First-principles data

| Formula | Symmetry | System | Functional | Remark | Calculated VBM–CBM gap [eV] | expt. |
|---|---|---|---|---|---|---|
| orthorhombic tridymite (SiO$_{2}$) | C222$_{1}$, no. 20 | external pressure of 3 GPa | RS-DDH | - | 10.24 | SiO2 (phase not stated) at ambient pressure: band gap 9.0 eV (300 K) |
| beta1-Ni$_{3}$Si | - | +4.5% [110]/[001] shear strain | DFT-r2SCAN | - | 0.00 | unstrained Ni3Si (Pm-3m): band gap 0 eV (metallic, no gap) |
| Pb$_{6}$SeTe$_{5}$ | C2/m, no. 12 | - | DFT-HSE06 | - | 1.08 | - |
| MoV$_{4}$Zr | F-43m, no. 216 | - | DFT-HSE06 | - | 0.00 | - |
| Zn2SiO4 | I-42m | -0.5% uniaxial strain along [001] | LDA+U | - | 3.61 | unstrained Zn2SiO4 (willemite, R-3): band gap 5.4 eV |
| ScSb$_{3}$Se$_{4}$Te$_{2}$ | Pm, no. 6 | - | rVV10 | - | 0.49 | - |
| cubic Ca2Sn | Fm-3m | +2% uniaxial strain along [001] | DFT-r2SCAN | - | 0.82 | unstrained Ca2Sn (Pnma): band gap 0.9 eV (298 K, from conductivity slope or optical absorption edge, not stated which) |
| CdMg$_{3}$Se$_{4}$ | Cm, no. 8 | - | revM11 | - | 7.56 | - |
| AgCaSb | P6$_{3}$mc, no. 186 | - | r²SCAN+D3(BJ) | - | 0.40 | - |
| Al$_{4}$C$_{2}$SSe | I-4, no. 82 | +5.4% [100]/[001] shear strain | evGW0@r²SCAN | - | 2.40 | - |
| RbNa2OCl | P4/mbm | - | RS-DDH | - | 3.76 | - |
| Zn$_{2}$CaP$_{2}$ | P-3m1, no. 164 | - | HSE06@PBE | - | 1.58 | - |
| Sc3As2S | P-3m1 | +2.4% biaxial strain in the (0001) plane | rSCAN | - | 0.00 | - |
| ZrHfSe$_{2}$Te$_{2}$ | P3m1, no. 156 | - | DFT (LDA) | - | 0.00 | - |
| Pb2TeBrCl | C2/m | - | DD-r²SCANH | - | 2.68 | - |
| CSi5 | Imm2 | - | DFT-HSE06 | doubtful | 0.24 | - |
| AlBN$_{2}$ | Pm, no. 6 | +1% uniaxial deformation along [100] | GLLB-SC | - | 3.43 | - |
| CuAu$_{2}$Ti | P4mm, no. 99 | - | DFT-r2SCAN | - | 0.00 | - |
| La2AuGe | Amm2 | on the lattice of La2RhGe | DFT-PBEsol | - | 0.00 | - |
| Hf$_{2}$N$_{2}$S | Immm, no. 71 | - | sX-LDA | - | 2.69 | - |
| ZrRu | R-3m, no. 166 | - | DFT-HSE06 | - | 0.00 | - |
| cristobalite-type BAsO$_{4}$ | - | biaxial ε$_{∥}$ = +2.4%, (110) plane | DFT (LDA) | - | 4.29 | - |
| Zr$_{3}$BN | R-3, no. 148 | - | DFT (LDA) | - | 0.00 | - |
| AuV | P4/mmm, no. 123 | lattice parameters set to VPt values | HSE12s | - | 0.00 | - |